Computed values

amorphous InGaZnO4 with 6.9 OH per nm², O atom (bonded to C) of intact adsorbed CO, coverage 0.86 per nm² by r2SCAN ΔSCF on r2SCAN+rVV10 geometries (remark: its lab check passed, but had no case like this; one small patch, and a learned potential made the glass; the surface is metastable, as it has a lower form; at best metastable, as a reacted form is lower; a bond of the surface opens) → O 1s BE (vs. E_vac of the adsorbate-free surface, one-point calibration to experiment) 536.29 eV, O 1s CLS relative to the substrate component 1.75 eV, O 1s CLS in the initial-state approximation, relative to the substrate peak 0.66 eV, O 1s core-level shift from the substrate line (final-state part only) 1.09 eV
Ru(0001), with a full layer of H in fcc hollows, S atom (in CHOS; bonded to C, and to 3 Ru of the surface) of reacted COS (turned into CHOS (with H from the slab, on Ru)), coverage 0.99 per nm² by RPBE ΔSCF on r2SCAN+rVV10 geometries (remark: its lab check passed, but had no case like this; other products may be lower) → binding energy E_b of the sulfur 2p3/2 level with respect to the Fermi energy after calibration to one experimental line 162.27 eV
a-SiO₂ slab with 4.1 surface OH per nm², reaction CF3C2H4SH → C3H4F3S* + H* (by S-H scission, opening one of the surface's Si-O bonds), lateral cell area: 1.45 nm² by ωB97M-V//r2SCAN+rVV10 with a CCSD(T) cluster correction (remark: not checked against measurements; one patch of a glass that a learned potential made; the slab has a lower form) → E(adsorbed products) − E(separated reactants) -0.43 eV
net reaction MoF₆(gas) + 6 Al(CH₃)₃(gas) → Mo(solid) + 6 Al(CH₃)₂F(gas) + 3 C₂H₆(gas) by ωB97M(2) with measured sublimation enthalpies (remark: the same calculation in ωB97M-V missed its lab check) → ΔH_r at 298 K -10.35 eV
adsorbed O₂ on the Si termination of C49-TiSi₂(021) (indexed with a < c < b) by rev-vdW-DF2 (remark: some starts fell apart, so it may be short-lived) → change in zero-point vibrational energy (ZPVE) upon adsorption 0.04 eV, adsorbate net charge from Bader charge analysis -1.34 e, work function change upon adsorption at one adsorbate per 1.36 nm² 0.23 eV, maximum harmonic vibrational wavenumber of the adsorbate 743 cm^-1
monoclinic hafnium(IV) oxide, fluorine on the oxygen site adjacent to fluorine on the oxygen site, charge -1, spin 1/2, on the O site with 3 Hf at a mean 2.08 Å and the O site with 3 Hf at a mean 2.08 Å, about C1 symmetry, nucleus: Hf with 5 O at 2.05 to 2.60 Å and 1 F at 2.23 Å, with the most spin by HSE06 (remark: hardly checked against measurements for such a metal; the orbital term is left out, and may be large; the isotropic part lacks core polarization) → principal component of A(¹⁷⁷Hf) with the smallest absolute value 125 MHz, ¹⁷⁷Hf A-tensor eigenvalue of intermediate magnitude 139 MHz, hafnium-177 hyperfine interaction tensor eigenvalue farthest from zero 149 MHz
H-covered 4H-SiC(0001) with one adatom bound to each topmost Si, etch step (*C)3SiH + Br(g) → (*C)3Si• + HBr(g) (Br• taking H), periodic slab with a lateral area of 0.98 nm² by r2SCAN+rVV10 (remark: this method missed its lab check on barriers; no saddle was found; on the hexagonally stacked one of this polytype's two terraces; semilocal DFT tends to lower or remove radicals' barriers) → energy barrier from the adsorbed reactants to the transition state 0.52 eV
elemental silicon (space group Fd3̄m, no. 227), recoil event initiated on the silicon sublattice, E_PKA = 27.1 eV, one run, T = 0 K, 144 atoms, CN = 4 (Si), initial velocity along [-0.04 -0.73 1], 35° off the PKA→bonded neighbor vector, impact parameter b = 0.6 Å to Si 3.8 Å ahead by r2SCAN molecular dynamics → distance between the recoiling atom and its original site 37.71 fs into the recoil 3.23 Å, distance between the recoiling atom and its original site 54.8 fs into the recoil 3.67 Å, distance between the recoiling atom and its original site 84.35 fs into the recoil 4.44 Å